1. free-standing Hf$_{0.5}$Zr$_{0.5}$O$_2$ slab (parent phase: monoclinic P21/c, orientation: (001), cation layers: 6), Hf and Zr in alternate planes, 2×1 cell, bare, doped with 1 N for O and 1 F for O per 53 Å² cell, dopants in the middle layers: PBEsol on r²SCAN+rVV10 geometries (remark: not checked against measurements; its sign can depend on which middle layer the dopants took) vacuum-level step of the doped film minus that of the undoped film (each as the originally higher-level face minus the other) 0.38 eV
2. Hf-for-Al substitution in the Mo(110)/a-Al$_2$O$_3$/Mo(110) stack (excess O: 6.2 nm⁻²), interface 1, 2.3 Å from the electrode's outer plane, site bound to 5 O, 8.9×10¹³ /cm²: LAK (remark: one site in one model; not checked against measurements) formation energy at the electrode's Fermi level (against hcp Hf and fcc Al) -0.44 eV
3. rhombohedral barium metatitanate, iridium dopant on a barium site (IrBa): DFT (r2SCAN) nearest-neighbour Ir–O distance, charge state +1 1.94 angstrom, off-centre displacement of the Ir atom at charge +1 1.01 angstrom, nearest-neighbour Ir–O distance, charge state -1 2.05 angstrom, off-centre displacement of the Ir atom at charge -1 1.64 angstrom
4. α-quartz SiO2 (P3221), Hf on Si's site next to interstitial Cu, charge 0, spin 1/2, about C1 symmetry, nucleus: Cu with 2 O at 2.14 to 2.17 Å and 1 Hf at 2.61 Å, part of the defect and with the most spin: r²SCAN on HSE06 geometries (remark: transition-metal guests' couplings missed their lab check; this charge is never the stable one; the orbital term is left out, and may be large) anisotropic part (A∥ − A$_{iso}$)/2 of the ⁶³Cu hyperfine interaction 24.1 MHz
5. HfO$_2$/SiO$_2$ gate stack on Si(001), O atom (bonded to 1 Si at 1.66 Å and 2 Hf at 2.14 to 2.44 Å; 1.7 Å from the defect's centre; 0.4 Å into the amorphous HfO2 from the SiO2/HfO2 interface nearest the channel's upper face) at an O vacancy (charge 0; 0.1 Å into the amorphous HfO2 from the SiO2/HfO2 interface nearest the channel's upper face) in a stack: r²SCAN ΔSCF on HSE06 geometries (remark: atoms' shifts narrowly missed their lab check; one small model of the interface; includes a wider rearrangement of the stack; atoms move off their sites; a final state kept from drawing electrons into an empty level) ΔBE (O 1s, same atom, with defect minus without) 0.30 eV
6. gas-phase dissociation Zr(NMe2)3(O2CH)⁺ → Zr(NMe2)3 + O2CH⁺ (rearranged): ωB97M-V//ωB97X-D3(BJ) (remark: not checked against measurements) E$_{diss}$ at 0 K 6.35 eV
7. amorphous InGaO_x (In/Ga = 1/5), In atom (bonded to 6 O; 3.21 Å from the defect) at interstitial H (charge +1; as a hydroxyl; nearest metals Ga at 2.5 Å, In at 2.6 Å, Ga at 2.6 Å, In at 2.6 Å and Ga at 2.7 Å): DFT (r2SCAN) (remark: such values missed their lab check, which had only other elements; a learned potential made the glass) nuclear quadrupole interaction constant C_Q(¹¹⁵In) 218 MHz, EFG tensor asymmetry 0.68
8. reaction Ti(CH3)2Cp2* + H* → Ti(CH3)2(Cp)* + CpH* on N/Ti-terminated TiN(100): harmonic transition-state theory on rev-vdW-DF2 (remark: this method missed its lab check on barriers; only an estimate, as no saddle converged) common logarithm of the rate constant of the forward reaction in s⁻¹ per site, at 200 °C and unit coverages -5.4, common logarithm of the rate constant of the forward reaction in s⁻¹ per site, at 300 °C and unit coverages -2.3, common logarithm of the rate constant of the forward reaction in s⁻¹ per site, at 400 °C and unit coverages 0.0, log10 of the site-normalized backward rate constant in s⁻¹ at unit coverages, 300 °C -9.3
9. an extra Co atom in amorphous As2Se3, Fermi level at mid-gap: r²SCAN+rVV10 on r²SCAN geometries (remark: the same calculation in r2SCAN missed its lab check; a learned potential made the glass; the guest binds to a flaw of the glass in some cells) preferred charge state 0.00 e
10. gallium mononitride (GaN), fluorine dopant on a nitrogen site adjacent to a magnesium dopant on a gallium site (FN–MgGa), charge 0, spin 1/2, about C1 symmetry, nucleus: N with 4 Ga at 1.94 to 1.96 Å, 1.96 Å from the atom with the most spin: PBEsol on HSE06 geometries (remark: this charge is never the stable one) ¹⁴N isotropic hyperfine coupling constant 25.1 MHz, dipolar hyperfine coupling T of ¹⁴N (A∥ = A$_{iso}$ + 2T) 2.71 MHz, ¹⁴N NQCC -0.12 MHz, spin-up minus spin-down electron count in the atom's Voronoi cell 0.062 electrons
11. amorphous GaZnO_x (Ga/Zn = 5/1), Ga atom (bonded to 5 O; 3.80 Å from the defect) at interstitial H (charge -1; as H on metal; nearest metals Ga at 1.7 Å, Ga at 1.9 Å, Ga at 2.7 Å, Ga at 3.3 Å and Ga at 3.4 Å): DFT (r2SCAN) (remark: such values missed their lab check; a learned potential made the glass; usually not the lowest form at this charge) nuclear quadrupole coupling constant C_Q of ⁷¹Ga -23.4 MHz, EFG tensor asymmetry 0.56
12. Ga-site vacancy with 3 H atoms added, near the interface of Al$_2$O$_3$ on (0001) GaN, 0.8 Å deep in GaN, interface 1, Ga-face (0001) GaN/Al$_2$O$_3$: HISS (remark: one site in one model; a metastable level in HSE06; the defect moves or rebonds away from this site; includes a wider rearrangement of the stack; the same calculation in HSE06 missed its lab check) (+3/+2) charge transition level above the VBM of GaN 1.90 eV
13. SiHCl$_3$* → SiHCl$_2$* + Cl* on the Ni-terminated (100) surface of δ-Ni$_2$Si (b < a < c setting) with 2.9 CH$_2$CHCH$_2$/nm² preadsorbed, slab cell with a surface area of 1.05 nm²: r²SCAN+rVV10//rev-vdW-DF2 (remark: not checked against measurements; the layer rearranges into a higher form than its reference, and a lower one may exist; a pose with a barely broken bond is lower; an adsorbed state may be short-lived) reaction energy E$_{rxn}$, non-interacting separate adsorbates -0.71 eV
14. amorphous InGaO_x (In/Ga = 2/1), O atom (bonded to 4 In; 3.12 Å from the defect) at an O vacancy holding two H (charge 0; as two H on metals; the missing O was bonded to 2 In and 2 Ga; nearest metals In at 1.9 Å, Ga at 2.1 Å, In at 2.1 Å, Ga at 2.9 Å and Ga at 3.4 Å): HSE06 on r²SCAN geometries (remark: such values missed their lab check; a learned potential made the glass; includes a lasting rearrangement of the glass) ¹⁷O quadrupolar coupling constant C_Q 1.78 MHz
15. otherwise adsorbate-free InN(11$\bar{2}$0) surface, reaction C2H5* + H* → C2H6(g) (recombinative desorption) at two bonded surface atoms (In-C2H5 and N-H), in-plane supercell area 1.40 nm²: rev-vdW-DF2//r²SCAN+rVV10 (remark: not checked against measurements) reaction energy to the separated products 0.91 eV, pre-desorption reaction energy (to adsorbed products) 0.66 eV, E$_{des}$ of the gaseous product 0.25 eV
16. reaction TiCpCl3* → Ti(cyclo[CCHCHCHCH])Cl3* + H* on Al-terminated γ-TiAl(110) precovered with 7.3 Cl per nm², slab cell with a surface area of 1.37 nm²: r²SCAN+rVV10//rev-vdW-DF2 (remark: the same calculation in rev-vdW-DF2 missed its lab check on clean surfaces' barriers; the surface itself rearranges; the energy of spin polarization is rev-vdW-DF2's; the layer rearranges into a lower form than its reference; counts from the reactant's rearranged layer; the top may be too high, as its layer is in a higher form than the reactant's; the search may have missed a lower arrangement of the layer; may include a further rebuilding of the surface; the layer is metastable; the slab's lower magnetic state isn't used) forward barrier E$_a$,fwd, referenced to the adsorbed reactant 1.29 eV
17. H-covered Ge(001)-2×1, reaction Si3H8(g) + H* → SiH3* + Si2H6(g) (exchange with a surface group; the two bonds swap partners) at a surface Sn atom next to Ge, 2.56 nm² cell: transition-state theory on ωB97M-V//r²SCAN+rVV10 (remark: not checked against measurements) log10 of the rate in s⁻¹ per unoccupied site for gas-phase reactant at 1 Torr crossing the barrier at 300 °C -13.0, log10 of the rate in s⁻¹ per unoccupied site for gas-phase reactant at 1 Torr crossing the barrier at 400 °C -10.9, log10 of the rate in s⁻¹ per unoccupied site for gas-phase reactant at 1 Torr crossing the barrier at 500 °C -9.3, log10[k(300 °C)/s⁻¹], starting from the adsorbed state -5.7, log10[k(400 °C)/s⁻¹], starting from the adsorbed state -3.0, log10[k(500 °C)/s⁻¹], starting from the adsorbed state -0.9
18. otherwise clean GaP(110), reaction AsH2C(CH3)3(g) + Cl* → AsHC(CH3)3* + HCl(g) (exchange with a surface group; the molecule's H atom bonds to the surface group's Cl atom, and the rest of the molecule stays on the surface) at a surface Ga atom, a neighbouring P bears H, 1.25 nm² cell: RPBE//r²SCAN+rVV10 (remark: not checked against measurements; no saddle was found) E(TS) − E(adsorbed reactants) 1.25 eV
19. SiH3CH3 adsorbed on Si-terminated tetragonal MoSi2(112) precovered with 6.5 Br per nm², 1.24 nm² cell: r²SCAN+rVV10//rev-vdW-DF2 (remark: the same calculation in rev-vdW-DF2 missed its lab check on clean surfaces; the surface itself rearranges; the layer has a lower arrangement that the search missed) E$_{ads}$ (negative if bound) -0.31 eV, E$_{ads}$ − E$_{ads}$(clean surface), positive if weaker 0.00 eV
20. amorphous GaZnO_x (Ga/Zn = 2/1), O atom (bonded to 1 Ga and 2 Zn; to 2 Ga and 2 Zn without the defect; 2.16 Å from the defect) at an O vacancy holding one H (charge +1; as H on metal; the missing O was bonded to 2 Ga and 2 Zn; nearest metals Ga at 2.2 Å, Zn at 2.4 Å, Ga at 2.4 Å, Zn at 2.6 Å and Ga at 3.5 Å): HSE06 on r²SCAN geometries (remark: such values missed their lab check; a learned potential made the glass) ¹⁷O quadrupolar coupling constant C_Q -4.53 MHz
21. O_i point defect near the interface of a-HfO$_2$ on a-In$_2$O$_3$, 1.1 Å into the amorphous In2O3 from interface 2, bonded to 2 In + 1 O at charge +2, bonded to 1 Hf + 3 In at charge -2: hybrid DFT (HSE06) (remark: one site in one model; one charge is only metastable; the glass itself may hold the carrier; includes a wider rearrangement of the stack; the defect moves or rebonds away from this site; not converged with the cell's size; its depth differs with its charge; this method missed its lab check) Fermi level above the amorphous In$_2$O$_3$ VBM at which charge states +2 and +1 have equal formation energy 2.40 eV, depth of the (+2/+1) defect level below the conduction band edge of amorphous In$_2$O$_3$ -0.36 eV, Fermi level above the amorphous HfO$_2$ VBM at which charge states +2 and +1 have equal formation energy 2.42 eV, depth of the (+2/+1) defect level below the conduction band edge of amorphous HfO$_2$ 3.13 eV
22. the gas-phase ligand exchange NbBr5 + SiCl4 → NbBr4Cl + SiBrCl3: ωB97M-V//ωB97X-D3(BJ) (remark: not checked against measurements) enthalpy of reaction at 298 K 5.8 kJ/mol, Gibbs free energy of reaction at 100 °C and 1 bar -1.3 kJ/mol, Gibbs free energy of reaction at 200 °C and 1 bar -3.3 kJ/mol, Gibbs free energy of reaction at 300 °C and 1 bar -5.4 kJ/mol, Gibbs free energy of reaction at 400 °C and 1 bar -7.5 kJ/mol
23. interstitial N in the subsurface of Si/Ti-terminated TiSi(210), axes b < c < a, the most weakly bound atom of an adsorbed layer of 10.3 N atoms/nm² (10 per cell), with the others left on the surface, most stable site up to 2.15 Å deep: rev-vdW-DF2 (remark: this method missed its lab check on pure metals; the layer reconstructs the surface, and other reconstructions may be lower; reference state: metastable, as a structure with one of the layer's atoms under the surface lies lower) ΔE vs. N(ads) 0.00 eV
24. anatase-type TiO$_2$ with Ti-site co-doping by 1 Sc and 1 Sb per 16 formula units, stress-free Pm cell, most stable ordering found, in the frame of the ideal anatase cell with a ≤ b: DFT (PBEsol) (remark: the same calculation in PBEsol on the r2SCAN+rVV10 structure missed its lab check) electronic contribution to the permittivity along a 6.41, ion-clamped dielectric constant along b 6.35, optical dielectric constant along the c axis 5.93
25. gas-phase ligand exchange Ti(N(CH3)2)3Cp + AlH3 → TiH(N(CH3)2)3 + AlH2Cp: r²SCAN-D4//ωB97X-D3(BJ) (remark: not checked against measurements) enthalpy of reaction at 298 K 57.5 kJ/mol
26. 2H-molybdenum(IV) selenide, lithium dopant on a molybdenum site (LiMo), under the most favourable growth conditions for the dopant, Δμ_Li = -2.13 eV and Δμ_Mo = -2.27 eV relative to the elemental phases: r²SCAN+rVV10 with HSE06 band edges (remark: not checked against measurements) ΔE$_f$(q = +1) with the Fermi energy at the VBM 3.53 eV, ΔE$_f$(q = 0) with the Fermi energy at the VBM 3.62 eV, ΔE$_f$(q = -1) with the Fermi energy at the VBM 3.89 eV, ΔE$_f$(q = -2) with the Fermi energy at the VBM 4.76 eV, ΔE$_f$(q = -3) with the Fermi energy at the VBM 6.18 eV, formation energy for E$_F$ in the middle of the band gap 3.19 eV
27. α-aluminum(III) oxide, hafnium dopant on an aluminum site adjacent to hydrogen at an interstitial site (Hf$_{\mathrm{Al}}$–H$_{\mathrm{i}}$), μ$_{tot}$(q = +2) = 0 μB, μ$_{tot}$(q = +1) = 1 μB, q = +1 in a metastable atomic configuration: DFT (r2SCAN) (remark: one charge is never the lowest (negative U); the pair isn't bound at some charges; from an extrapolated curve; such barriers missed their lab check, and real ones can be far lower) electron capture barrier E$_b$ (classical, CCD, initial charge state q = +2) 0.01 eV, Marcus electron-capture barrier, q = +2 0.01 eV
28. Ga_Hf near the a-HfO$_2$/a-InGa$_3$Zn$_2$O$_8$ interface, layer: amorphous HfO$_2$, distance from interface 1: 0.5 Å, bonded atoms: 6 O: hybrid DFT (HSE06) (remark: one site in one model; this method missed its lab check) 17O isotropic hyperfine interaction at the main spin-bearing atom, charge state 0 -45.0 MHz
29. vanadium(III) nitride (VN) (#187), manganese diffusion by exchange with a vacancy, V-site substitutional–vacancy pair, vacancy also on the V site: optB86b-vdW on r²SCAN geometries (remark: not checked against measurements; activation energies built on it missed their lab check) migration barrier within the (001) plane 2.34 eV, upper bound on the migration barrier for three-dimensional diffusion 2.60 eV, energy of the highest solute–vacancy exchange transition state above the lowest-energy solute–vacancy pair 2.11 eV
30. In-Ga-Zn oxide (amorphous, 5:1:3 metal atomic ratio), O atom (bonded to 1 Ga and 2 Zn; 2.64 Å from the defect) at an O vacancy (charge +2; the missing O was bonded to 2 In and 2 Zn; nearest metals In at 2.3 Å, In at 2.5 Å, Zn at 2.5 Å, Zn at 2.7 Å and Zn at 2.8 Å): LAK on r²SCAN geometries (remark: such values missed their lab check; a learned potential made the glass; includes a lasting rearrangement of the glass) ¹⁷O quadrupolar coupling constant C_Q -2.48 MHz
31. In-Ga-Zn oxide (amorphous, 4:1:1 metal atomic ratio), O atom (bonded to 3 In and 1 Ga; 2.73 Å from the defect) at an O vacancy holding two H (charge 0; as two H on metals; the missing O was bonded to 4 In; nearest metals In at 2.1 Å, In at 2.2 Å, In at 2.3 Å, In at 2.4 Å and Ga at 3.2 Å): DFT (r2SCAN) (remark: not checked against measurements; a learned potential made the glass; with the core hole its sign may differ) O 1s binding energy shift without final-state effects, relative to the O average in the defect-free film 0.36 eV, initial-state O 1s core-level shift (CLS) from the same atom's binding energy in the pristine structure -0.14 eV
32. β-Si3N4 (P63/m), Os on Si's site, charge -1, spin 1/2, about Cs symmetry, nucleus: Si with 4 N at 1.68 to 1.76 Å, 2.97 Å from the atom with the most spin, mean of 2 alike: hybrid DFT (HSE06) spin-up minus spin-down electron count in the atom's Voronoi cell 0.009 electrons, atomic s spin population ρ$_s$ (PAW sphere) 0.003 electrons, p-projected spin magnetization within the atom's PAW sphere 0.002 electrons, atomic d spin population ρ$_d$ (PAW sphere) 0.001 electrons